formula, space group, system, functional, remark, surface formation energy [J/m²]
AuGa(010) slab, "Pnma, #62", slab thickness = 7.5 Å, GGA-PBEsol, doubtful: it includes the strain energy of another functional's geometry, 1.04